Computed values

TASK on r2SCAN+rVV10 geometries predicts that R3m γ-InSe with 3.12% As_Se (As concentration 5.3×10²⁰ cm⁻³) (bulk layered material, dopants in the neutral charge state, periodically repeated, on the site beside 3 In below the midplane of its layer (along z), pristine-host r2SCAN+rVV10 cell, 3m point symmetry, without SOC) (remark: not checked against measurements; another form is close in energy, and other methods may prefer it) has an E<sub>VBM</sub> − E<sub>F</sub> (pristine host, rigid bands, equal hole concentration) of 0.325 eV and a Fermi-level density of states N(E<sub>F</sub>) for the same number of holes in rigid host bands of 2.8e+21 per eV per cm³.